DFT results

Crystal	Space group	Method	Onset of direct absorption at 1 per μm [eV]	Computed onset above band gap [eV]	Onset of direct absorption at 10 per μm [eV]	Direct absorption at 589 nm [per μm]	Efficiency of an ideal solar cell 0.5 μm thick by direct absorption [%]
tetragonal La2O5Pd2	P42/m	r²SCAN shifted to the HSE06 gap	3.17	0.30	3.38	0.00	3.2
NaGe2N3	Cmc21	r²SCAN shifted to the HSE06 gap	4.20	0.19	5.02	0.00	0.0
Fe2Ti2O7	C2/m	r²SCAN+U shifted to the HSE06 gap	3.81	0.15	4.13	0.00	0.3
Cs2S	P63/mmc	r²SCAN+rVV10 shifted to the HSE06 gap	3.63	0.39	4.11	0.00	1.0